MgPt6Ti in P4/mmm, #123, tungsten incorporated on the titanium sublattice (W_Ti), 1 in 4
functional: SOGGA
substitution energy E_sub: 2.22 eV

Sr2Pt4Ga3As in C222, neutral Ga vacancy (4-fold site), 30-atom cell, from the pure elements
functional: SevenNet-0 (machine-learned potential)
remark: doubtful: it relaxed to a cell whose proportions differ from the given one's by over 8%
defect formation energy: 0.87 eV